(103)-oriented tetragonal ThNH surface [P4/nmm] by r2SCAN => surface energy 0.95 J/m²
(001)-oriented triclinic La₁₂H(NH)(NH₂)₃As₁₀ surface [P1] by r2SCAN+D4 => surface energy 0.20 J/m²
(91-2)-oriented monoclinic ZnGa₅HfN₇ surface [Cm] by r2SCAN => surface energy 1.86 J/m²
(100)-oriented cubic RuSbI surface [P2₁3] by r2SCAN+rVV10 => surface energy 1.05 J/m²
(114)-oriented tetragonal Fe₇Ga surface [I4/mmm] by r2SCAN => surface energy 2.30 J/m²
Li2Ag8Pb5Mg5S20 [C2], (21-1) surface by r2SCAN+rVV10 (remark: may be polar) => surface energy 0.55 J/m²
KPtGa4Ge2 [Pmm2], (010) surface by r2SCAN+rVV10 => surface energy 0.85 J/m²
(211)-oriented cubic WRe₇ surface [Fm-3m] by r2SCAN => surface energy 3.46 J/m²
(0001)-oriented hexagonal Dy₃Os₄Zn₅Al₇ surface [P6₃/mmc] by r2SCAN => surface energy 1.52 J/m²
(010)-oriented Bf-titanium monoboride surface by r2SCAN => surface energy 2.06 J/m²
(101)-oriented tetragonal ScTaAl₂ surface [I4/mmm] by r2SCAN => surface energy 1.95 J/m²
(001)-oriented triclinic Y₆CdTcSi₈O₂₈ surface [P1] by r2SCAN (remark: may be polar) => surface energy 1.14 J/m²